Calculations on Te2SO7 [Pmn2_1] with GGA-PBE yield a net moment of 0.00 μB per atom.